First-principles data

According to MACE-MPA-0 (machine-learned potential), Cd3S2Se in P3m1 has a cell volume per atom of 28 Å3/atom.

At the LDA level, FePtNi2 in Fm-3m (remark: doubtful: a missing or small moment may come from starting with too little spin, or none) shows a cell volume per atom of 11 Å3/atom.